Computed values

When a neutral tin vacancy defect in orthorhombic SnHfO4 (tin hafnium oxide) (space group Cmmm, no. 65) (cell size N_atoms = 24) is calculated with LDA, the net spin moment of the cell is 3.997 μB and the largest spin moment on one atom is 0.725 μB.
We ran PBEsol on a (001)-oriented film of yttrium(III) nitride (around 15 angstroms thick, outermost yttrium swapped out for scandium) and found that its ionization energy is 4.31 eV.